With DFT (LDA), we obtain for LiMg (P-6m2) (3 + 3 superlattice) a N(E) within ~0.4 eV of EF of 0.426 states/eV per atom.